formula; space group; case; theory; remark; result
Cu2GaInO4; P-3m1; -; PBEsol; -; mean electron effective mass 0.46 m_e
Ba2InAsO6; P4/mmm; -; PET-OMat-S (machine-learned potential); -; volume 14.3 Å³/atom
Li4TaBiNb2O12; No. 146; -1.5% uniaxial deformation along [0001]; optB88-vdW; doubtful; hole mass (harmonic mean over directions) 3.160 m_e
HfPtS4; No. 10; -; optB88-vdW; -; formation energy -1.11 eV/atom